Simulation summary

[PBEsol ΔSCF on r²SCAN+rVV10 geometries] clean Si(100)-p(2×2) with buckled dimers, surface Si atom (bonded to 3 Si, and to O of the adsorbate; 0.4 Å below the adsorbate-free surface's top heavy atom) beside intact adsorbed CO2, θ = 0.85 nm⁻²: Si 2p3/2 binding energy (referenced to the vacuum level of the adsorbate-free surface, calibrated to one measured line) = 104.77 eV, Si 2p3/2 chemical shift referenced to the substrate's own Si 2p3/2 line = 0.43 eV